Calculated properties

- In₃AsSb₂ in Imm2, -0.75% strain applied along the [100] axis: DFT-PBE strain energy per atom 0.343 meV atom⁻¹, axial stress under uniaxial loading (tensile positive) -0.431 GPa
- In2GaAl3P6 in Cm, +2% uniaxial strain along [010], other dimensions held: PET-OMat-S (machine-learned potential) strain energy per atom 3.569 meV atom⁻¹, axial stress under uniaxial loading (tensile positive) 2.509 GPa
- sphalerite-type CdTe, -1% strain applied along the [001] axis: DFT (r2SCAN) strain energy per atom 0.318 meV atom⁻¹, axial stress under uniaxial loading (tensile positive) -0.228 GPa
- ScTe₂Sb₃Se in R3m, under biaxial strain of -3% in the (10-10) plane: DFT-PBE strain energy per atom 10.90 meV atom⁻¹, average in-plane stress (σ_xx + σ_yy)/2 (tensile > 0) -1.930 GPa
- Fe-Pt-Pd-Ni compound FePtPdNi in Cmmm, +1.5% (001) biaxial strain, out-of-plane dimension fixed: PET-OMat-S (machine-learned potential) strain energy per atom 7.810 meV atom⁻¹, average in-plane stress (σ_xx + σ_yy)/2 (tensile > 0) 5.936 GPa
- cesium potassium palladium bromide CsKPdBr₄ in Pmmm, sheared by +2.25% between the [100] and [010] axes: DFT-PBE strain energy per atom 0.216 meV atom⁻¹, σ_shear 0.076 GPa
- hexagonal CrTe, under biaxial strain of -1% in the (0001) plane: PET-OMat-S (machine-learned potential) (remark: not the ground state) strain energy per atom 1.473 meV atom⁻¹, average in-plane stress (σ_xx + σ_yy)/2 (tensile > 0) -0.998 GPa
- MoSSe, two-dimensional crystal, uniaxially strained in-plane by +2%, normal to a shortest lattice vector, remaining dimensions unchanged: DFT-PBEsol strain energy per atom 4.277 meV atom⁻¹, σ_2D (uniaxial, tensile positive) 2.425 N/m